compound, case, functional, remark, transition-state interatomic distance of the Al–O bond made in the reaction [angstrom], transition-state interatomic distance of the H–O bond made in the reaction [angstrom], transition-state interatomic distance of the H–C bond made in the reaction [angstrom], TS bond length of the shorter of the two O–H bonds that are cleaved [angstrom], "transition-state interatomic distance of the O–H bond broken in the reaction, larger of two values [angstrom]", transition-state interatomic distance of the Al–C bond broken in the reaction [angstrom]
amorphous InGaZnO4 with 6.9 OH groups per square nanometer, "reaction O-AlEt2* + H2O → O-AlEt(OH)* + C2H6 (co-reactant's ligand exchange; following O-H* + AlEt3 → O-AlEt2* + C2H6; the grafted Al is bonded to one O and one OH of the surface), 1.16 nm² cell", r2SCAN+rVV10, one patch of a glass that a learned potential made; the reference surface relaxed to a lower form, 1.76, 0.98, 1.43, 1.22, 1.92, 2.13